LaHS (P6_3/mmc) | DFT (r2SCAN) | density: 5.24 g/cm³ | energy above competing phases: -99 meV/atom | cohesive energy: 4.92 eV/atom